Simulation summary

DFT-r2SCAN predicts that the (001) surface of LiCu2SbS4 [I-42m] (remark: may be polar) has a specific surface energy of 0.8 J/m².